Compound	Space group	Functional	Remark	Result
CsLuMnSe$_{3}$	Cmcm	r2SCAN+rVV10	-	number of 5p electrons per cesium atom in filled states 6.0; occupied Cs 5p band center relative to the valence band maximum -8.07 eV; number of 5d electrons per lutetium atom in filled states 1.9; number of 4f electrons per lutetium atom in filled states 14; occupied Lu 4f band center relative to the valence band maximum -4.33 eV; number of 3d electrons per manganese atom in filled states 5.4
Ba$_{2}$IrO$_{3}$	Immm	r2SCAN	metallic, and in good metals electrons carry most of the heat	electron thermal conductivity k$_{e}$ at room temperature (WF law) 61 W m⁻¹ K⁻¹; bulk modulus divided by modulus of rigidity 2.11; longitudinal elastic wave velocity (v$_{l}$) 4.67 km s⁻¹; shear wave velocity 2.52 km s⁻¹; average sound speed v$_{avg}$ 2.81 km s⁻¹; θ$_{D}$ 323 K; lower limit of lattice thermal conductivity 0.80 W m⁻¹ K⁻¹